Simulation summary

crystal  space group  functional  shear modulus [GPa]  Young's modulus [GPa]
Li₃DyAs₂  P3̄m1, No. 164  DFT-r2SCAN  51  119
AgBS2  I-42d  r2SCAN+rVV10  22  61
GeV2O6  P42/mnm  r2SCAN+U  141  358
K₃BeF₅  I4/mcm, No. 140  DFT-PBEsol  18  46
copper silver selenide  C2/m, No. 12  DFT-r2SCAN  10  27
lutetium oxyselenide  I4/mmm, No. 139  r2SCAN+rVV10  34  93
Hf₈Tl₂Al₂N₅  P3̄m1, No. 164  DFT-PBEsol  91  228
HfTiRh2  I4/mmm  DFT-r2SCAN  32  91
Li₄CdZnIn₄Se₄S₆  P2₁/m, No. 11  r2SCAN+rVV10  16  42
Ba2Sr2ZrW3O6N6  Amm2  r2SCAN+rVV10  85  214
Ni₂CuAl₅  R3̄m, No. 166  DFT-r2SCAN  79  197
SrPt₃O₆  Immm, No. 71  DFT-r2SCAN  63  169
CuSi₂P₃  Cc, No. 9  DFT-r2SCAN  66  164
NiSiTe  P213  r2SCAN+rVV10  63  160
SrLaNiTaO₆  Pc, No. 7  r2SCAN+U  75  195
Cs₄HfIn₄SiP₈  I222, No. 23  DFT-PBEsol  15  37
Cs2HfI4Cl2  C2/m  r2SCAN+rVV10  7  17
Co₂ZrGe  P6₃/mmc, No. 194  DFT-r2SCAN  87  219
YNb₂Pd₉  I4/mmm, No. 139  DFT-r2SCAN  74  196
full-Heusler LiPd₂Si  -  DFT-r2SCAN  50  134
Li₄Al₂SbTe₂I₃  P4̄m2, No. 115  r2SCAN+rVV10  11  28
RbPt₃In₅Ga  P3m1, No. 156  r2SCAN+rVV10  21  57
Nd3Ac5O12  P3m1  DFT-r2SCAN  37  101
In₂SbP  I4̄2d, No. 122  r2SCAN+rVV10  28  71
TaRu₃C  Pm3̄m, No. 221  DFT-r2SCAN  159  407
Ta2WC3  P63/mmc  DFT-r2SCAN  215  536
MgAl₄GeN₆  Pmn2₁, No. 31  DFT-r2SCAN  118  294
TaZn2Al  P4/mmm  DFT-r2SCAN  95  233
PtV₅F₂₄  P1̄, No. 2  r2SCAN+rVV10  25  60
Zr2TiAl3  R-3m  DFT-r2SCAN  87  209
Nb₅Ge₄  P1, No. 1  DFT-r2SCAN  80  207
Li₂MgZnP₂  I4̄2d, No. 122  r2SCAN+rVV10  51  120